Simulation summary

formula  space group  theory  result
TaNbNi6  Cmmm  r²SCAN  average nearest-neighbor distance around Nb (CN = 12) 2.574 angstrom
Pt2NbTa  C2/m  r²SCAN  average nearest-neighbor distance around Nb (CN = 12) 2.842 angstrom; average nearest-neighbor distance around Ta (CN = 12) 2.846 angstrom